W2MoSi6 (space group C222), +2.4% biaxial strain in the (100) plane, other dimensions held / DFT (PBEsol) (remark: without LO-TO splitting) / highest zone-center phonon 390 cm-1
lonsdaleite (C) / DFT (PBE) / bulk modulus 435 GPa [measured: C (diamond, Fd-3m): bulk modulus = 442 GPa (isothermal)]
Ti2N2O (space group Cmc21, no. 36) / SevenNet-0 (machine-learned potential) / lowest optical phonon at the zone centre (negative if imaginary) 121.6 cm⁻¹
TaMoGeSi3 (space group Amm2, no. 38), +0.75% equibiaxial strain in (001) / PET-OMAD-S (machine-learned potential) / volume 14.4 Å³/atom